Simulation summary

Q: What does r2SCAN give for yttrium platinum silicide (Y3Pt7Si4) (C2/m, no. 12)?
A: The reflectance trough wavelength is 580 nm and the reflectivity at the bottom of the spectral dip is 44 %.

Q: What does r²SCAN+rVV10 give for InSbTe2 (R3m, no. 160)?
A: The reflectance trough wavelength is 520 nm and the reflectivity at the bottom of the spectral dip is 64 %.